First-principles data

We ran transition-state theory on r2SCAN+rVV10 with rev-vdW-DF2's prefactor on one chromium atom adsorbed on the bare (001) face of β-phase Mo₂N (remark: this method missed its lab check on barriers; the slab's magnetism may be an artefact) and found that its adatom hop rate per path along the easy diffusion direction at 25 °C is 91000 s⁻¹, its adatom hop rate per path along the easy diffusion direction at 100 °C is 2.9e+06 s⁻¹, its adatom hop rate per path along the easy diffusion direction at 250 °C is 1.4e+08 s⁻¹ and its adatom hop rate per path along the easy diffusion direction at 400 °C is 1.3e+09 s⁻¹.